Computed values

Formula  Method  Remark  Result
free-standing 2H-WSe2 monolayer with H at the Se site  rev-vdW-DF2  a lower bound, as the guest's own compounds aren't counted; not checked against measurements  formation energy when neutral (W-rich, with H from H2 gas) 1.80 eV; formation energy when neutral (Se-rich, with H from H2 gas) 2.54 eV
Mo substituting for Zr in free-standing monolayer 1T-ZrS2  r2SCAN+rVV10  a lower bound, as the guest's own compounds aren't counted; not checked against measurements  formation energy when neutral (Zr-rich, with Mo from bcc Mo) 4.11 eV; formation energy when neutral (S-rich, with Mo from bcc Mo) -1.08 eV
interstitial Si inside the layer in free-standing monolayer 2H-MoTe2  DFT-HSE06  not checked against measurements  formation energy when neutral (from diamond-structure Si) 0.93 eV
Ir on Mo's site in free-standing monolayer 2H-MoS2  rev-vdW-DF2  a lower bound, as the guest's own compounds aren't counted; not checked against measurements  formation energy when neutral (Mo-rich, with Ir from fcc Ir) 4.26 eV; formation energy when neutral (S-rich, with Ir from fcc Ir) 1.59 eV
Se-site N in free-standing GaSe single layer  rev-vdW-DF2  not checked against measurements  formation energy when neutral (from N2 gas and solid Se) 2.07 eV
intralayer interstitial H in free-standing monolayer PtSe2 (1T phase)  r2SCAN+rVV10  not checked against measurements  formation energy when neutral (from H2 gas) 0.93 eV
Ga-site Ge in free-standing GaS single layer  r2SCAN+rVV10  a lower bound, as the guest's own compounds aren't counted; not checked against measurements  formation energy when neutral (Ga-rich, with Ge from diamond-structure Ge) 2.20 eV; formation energy when neutral (S-rich, with Ge from diamond-structure Ge) 0.74 eV
free-standing 2H-MoSe2 monolayer with Ag at the Se site  r2SCAN+rVV10  a lower bound, as the guest's own compounds aren't counted; not checked against measurements  formation energy when neutral (Mo-rich, with Ag from fcc Ag) 2.26 eV; formation energy when neutral (Se-rich, with Ag from fcc Ag) 3.28 eV
Te substituting for S in free-standing monolayer 1T-HfS2  DFT-HSE06  not checked against measurements  formation energy when neutral (from solid Te and α-S) 1.21 eV
a vacancy on an outer site of S in free-standing monolayer TiS3  DFT-HSE06  not checked against measurements  formation energy when neutral (from α-S) 0.19 eV; formation energy when neutral (Ti-rich) -1.30 eV; formation energy when neutral (S-rich) 0.19 eV
free-standing 2H-WS2 monolayer with Fe at the W site  DFT-HSE06  a hybrid suits the metal reservoir poorly; a lower bound, as the guest's own compounds aren't counted; not checked against measurements  formation energy when neutral (W-rich, with Fe from bcc Fe) 3.40 eV; formation energy when neutral (S-rich, with Fe from bcc Fe) 0.65 eV
In-site vacancy in a freestanding two-dimensional InSe monolayer  DFT-HSE06  not checked against measurements  formation energy when neutral (from solid In) 3.07 eV; formation energy when neutral (In-rich) 3.07 eV; formation energy when neutral (Se-rich) 1.78 eV
Cl adatom defect on a suspended 1T-SnS2 monolayer  r2SCAN+rVV10  not checked against measurements  formation energy when neutral (from Cl2 gas) 0.55 eV
N at the Se site of monolayer GeSe in its puckered, phosphorene-type phase (free-standing)  rev-vdW-DF2  a carrier spreads over the cell; not checked against measurements  formation energy when neutral (from N2 gas and solid Se) 1.64 eV
P substituting for S in free-standing monolayer 1T-PtS2  DFT-HSE06  a hybrid suits the metal reservoir poorly; not checked against measurements  formation energy when neutral (from black P and α-S) 1.12 eV
Cl at the Se site of monolayer SnSe in its puckered, phosphorene-type phase (free-standing)  rev-vdW-DF2  depends on the cell's size; a lower bound, as the guest's own compounds aren't counted; not checked against measurements  formation energy when neutral (Sn-rich, with Cl from Cl2 gas) -0.81 eV; formation energy when neutral (Se-rich, with Cl from Cl2 gas) -0.13 eV